DFT results

r2SCAN run on hydrogen interstitial close to the amorphous SiO2/amorphous InGaZnO4 interface, 4.1 Å into the amorphous SiO2 from interface 2, bonded to 1 O at charge +1, bonded to 1 Si at charge -1 (remark: one site in one model; a metastable level in HSE06; not converged with the cell's size; the same calculation in HSE06 missed its lab check) finished: trap energy ET − EV for the 0/-1 transition, with respect to the a-InGaZnO4 valence band = 1.51 eV